Simulation summary

crystal	method	result
ScGa on α-Ga2O3(0001)	DFT (r2SCAN)	γ_int -2.89 J/m²
Y₃Si₅/Ga₂AsSb(110) Schottky junction	DFT (r2SCAN)	γ_int -0.10 J/m²
ScPd₂Ga/N-terminated diamond(110) Schottky junction	DFT (r2SCAN)	γ_int 5.64 J/m²
orthorhombic Sr₂Ge(100)/tetragonal CuGaS₂(103) heterojunction	r2SCAN+rVV10 with HSE06 band edges	ΔEv (Sr₂Ge relative to CuGaS₂) 0.53 eV; ΔEc (Sr₂Ge relative to CuGaS₂) -0.87 eV
P-4m2 InGaSb2(100) [zincblende (110)] on P-4m2 HgCdTe2(001) [zincblende (100)]	r2SCAN+rVV10 with HSE06 band edges	ΔEv (InGaSb₂ relative to HgCdTe₂) 0.63 eV; ΔEc (InGaSb₂ relative to HgCdTe₂) 0.31 eV
Fm-3m InTe(100) on P4/nmm LaOF(001)	r2SCAN+rVV10	minimum interfacial distance 2.32 angstrom; interfacial dipole energy -0.02 eV
Ta2Co on SiGe(001)	DFT (r2SCAN)	γ_int 0.24 J/m²
hexagonal MoS₂(0001) grown on orthorhombic SiSe₂(100)	r2SCAN+rVV10	interface separation energy 0.16 J/m²; minimum interfacial distance 3.40 angstrom; interfacial dipole energy 0.12 eV
I4/mcm CuAl2(101) on I-42d CuBSe2(110)	r2SCAN+rVV10	minimum interfacial distance 2.05 angstrom; interfacial dipole energy 0.16 eV
YScO₃/Sr₀.₅Pb₀.₅Zr₀.₂₅Hf₀.₇₅O₃ heterojunction, coherently strained to (001)-oriented PrScO₃	a dielectric-dependent hybrid+SOC	ΔEv (YScO₃ relative to Sr₀.₅Pb₀.₅Zr₀.₂₅Hf₀.₇₅O₃) -0.724 eV; calculated Eg(YScO₃) 6.354 eV; calculated Eg(Sr₀.₅Pb₀.₅Zr₀.₂₅Hf₀.₇₅O₃) 4.228 eV
Nb₃Sn/CdS(0001̄) Schottky junction	DFT (r2SCAN)	γ_int -0.25 J/m²
hexagonal MoSe₂(0001) grown on hexagonal InGaO₃(0001)	r2SCAN+rVV10	interface separation energy 0.30 J/m²; minimum interfacial distance 3.20 angstrom; interfacial dipole energy -0.19 eV